First-principles data

When a (100)-oriented surface of Au$_3$In$_5$Sn (space group No. 44) (9.2 Å film) is calculated with DFT-PBEsol, the surface energy is 0.69 J/m2. When a (110)-oriented surface of In$_3$Te (space group No. 123) (13.9 Å film) is calculated with WC (remark: doubtful: it includes the strain energy of another functional's geometry), the surface energy is 0.34 J/m2.